DFT results

Within rev-vdW-DF2, BH2N(CH3)2* → N(CH3)2* + BH2* on W(110) (remark: this method missed its lab check; the barrier may be too low, as DFT didn't follow the whole path) is found to have an activation barrier from the adsorbed reactant of 1.16 eV and an energy of the transition state relative to the gas-phase reactant of -1.58 eV.
Within r2SCAN+rVV10//rev-vdW-DF2, the decomposition of chemisorbed or physisorbed AlCl3I to surface-bound AlCl2I and Cl on Al/Sc-terminated Al3Sc(111) (remark: the same calculation in rev-vdW-DF2 missed its lab check) is found to have an activation barrier from the adsorbed reactant of 0.21 eV.
the reaction Mo((CH3)3CN)2* → Mo(CH3C(CH2)(CH3)N)((CH3)3CN)* + H* on Mo(110) was studied in optB88-vdW//rev-vdW-DF2 (remark: the same calculation in rev-vdW-DF2 missed its lab check; a ligand is bound by another atom than usual), where its activation barrier from the adsorbed reactant equals 0.74 eV.
the dissociation step *Al(CH2CHCH2)(CH3) → *Al(CH3) + *CH2CHCH2 on the (110) facet of RhAl terminated by both Al and Rh was studied in optB88-vdW//rev-vdW-DF2 (remark: the same calculation in rev-vdW-DF2 missed its lab check), where its activation barrier from the adsorbed reactant equals 0.11 eV.
N atom transfer from adsorbed CCN to the Si-terminated (112) surface of tetragonal WSi2, leaving C2* was studied in optB88-vdW//rev-vdW-DF2 (remark: the same calculation in rev-vdW-DF2 missed its lab check; a much lower path may exist), where its activation barrier from the adsorbed reactant equals 1.64 eV.
Within rev-vdW-DF2, the decomposition of adsorbed CHCHC to adsorbed C2H2 and adsorbed atomic carbon over the Mo/N-terminated (001) surface of β-Mo2N (remark: this method missed its lab check; the surface itself rearranges) is found to have an activation barrier from the adsorbed reactant of 0.61 eV.
the elementary step OBO* + * → BO* + O* on Rh(211) was studied in rev-vdW-DF2 (remark: this method missed its lab check; the barrier may be too low, as DFT didn't follow the whole path), where its activation barrier from the adsorbed reactant equals 1.50 eV.
Ir–Cl bond scission in IrCl* to give Ir* and Cl* on O-modified Ir(111) (9.7 O adatoms per nm²) (supercell area of 1.03 nm²) was studied in RPBE//rev-vdW-DF2 (remark: the layer rearranges into a higher form than its reference, and a lower one may exist; the barrier may be too high, as the path starts above the reactants' lowest state; the saddle has no imaginary mode on a rigid slab; the search may have missed a lower arrangement of the layer), where its activation barrier from the adsorbed reactant equals 2.62 eV and its reverse activation barrier from the separately adsorbed products equals 1.75 eV.